crystal, system, theory, remark, result
"p(2×2)-O/Ir(111) (0.25 ML, fcc hollow)", "Cl atom (bonded to Al, and to Ir of the surface) of intact adsorbed AlCl3, adsorbed at an areal density of 0.98/nm²", PBEsol ΔSCF on r2SCAN+rVV10 geometries, "its lab check passed, but had no case like this", "core-level Cl 2p3/2 binding energy (from the Fermi level, calibrated to one measured line) 198.57 eV"
"OH-terminated m-HfO2(-111) (terminal OH: 2.3 nm⁻², bridging OH: 2.3 nm⁻²)", "Cl atom (bonded to B, and to Hf of the surface; one of 2 alike) of intact adsorbed BCl3, adsorbed at an areal density of 0.76/nm²", r2SCAN ΔSCF on r2SCAN+rVV10 geometries, "its lab check passed, but had no case like this; a bond of the surface opens", "core-level Cl 2p3/2 binding energy (from the vacuum level of the adsorbate-free surface, calibrated to one measured line) 204.14 eV"
(101)-oriented α-cristobalite SiO2 with a single-silanol surface concentration of 4.9 × 10¹⁴ cm⁻², "Cl atom (bonded to Nb; Cl-Nb 2.26 Å) of intact adsorbed NbCl5, adsorbed at an areal density of 0.61/nm²", HSE06 ΔSCF on r2SCAN+rVV10 geometries, "its lab check passed, but had no case like this", "core-level Cl 2p3/2 binding energy (from the vacuum level of the adsorbate-free surface, calibrated to one measured line) 205.35 eV"
amorphous Al2O3 with 7.2 OH per nm², "Cl atom (bonded to Si; Cl-Si 2.21 Å; one of 2 alike) of intact adsorbed Si2Cl6, coverage 0.90 per nm²", PBEsol ΔSCF on r2SCAN+rVV10 geometries, "its lab check passed, but had no case like this; one small patch, and a learned potential made the glass; the surface is metastable, as it has a lower form; a bond of the surface opens", "core-level Cl 2p3/2 binding energy (from the vacuum level of the adsorbate-free surface, calibrated to one measured line) 203.81 eV"